Computed values

Experimentally, Rh (Fm-3m) has a work function of 4.98 eV (thermionic emission). According to r²SCAN+rVV10 on rescaled PBEsol geometries, the rhodium(335) surface [Fm-3m] (off-cut from (111), not reconstructed) (remark: not checked against measurements) has a work function of 5.0 eV.

When WSi2 (I4/mmm) is measured, the work function is 4.7 eV (approximate mid-value of reported values). At the rev-vdW-DF2 level, the tungsten disilicide(001) surface [I4/mmm] (outer planes as cut: W/Si/Si/W at depths of 0.0/1.3/2.6/3.9 Å, axes: 3.2 × 3.2 × 7.9 Å) (remark: not checked against measurements) shows a work function of 4.6 eV.